Calculated properties

* wurtzite GaN in P63mc, Sc on Ga's site next to interstitial H, charge -1: DFT (r2SCAN) ⟨q_Bader⟩ over 2 Ga atoms at 3.4 Å from the defect centre 1.61 e, QTAIM charge of a single Ga atom 3.5 Å away from the defect centre 1.61 e